{"compound": "Ag2SiS3", "space_group": "Cmc21", "method": "r²SCAN + spin-orbit coupling", "valence spin splitting [meV]": 6, "valence spin splitting coefficient α [eV Å]": 0.05, "conduction spin splitting [meV]": 0.00}
{"compound": "ZrSn(BO3)2", "space_group": "R-3, no. 148", "method": "r²SCAN + spin-orbit coupling", "valence spin splitting [meV]": 0.00, "valence spin splitting coefficient α [eV Å]": 0.00, "conduction spin splitting [meV]": 0.00, "conduction spin splitting coefficient α [eV Å]": 0.00}
{"compound": "Y3IrO6", "space_group": "R-3, no. 148", "method": "r²SCAN + spin-orbit coupling", "valence spin splitting [meV]": 0.00, "valence spin splitting coefficient α [eV Å]": 0.00, "conduction spin splitting [meV]": 0.00, "conduction spin splitting coefficient α [eV Å]": 0.00}
{"compound": "NaLa2AgSe4", "space_group": "P2/m, no. 10", "method": "r²SCAN + spin-orbit coupling", "valence spin splitting [meV]": 0.00, "valence spin splitting coefficient α [eV Å]": 0.00, "conduction spin splitting [meV]": 0.00, "conduction spin splitting coefficient α [eV Å]": 0.00}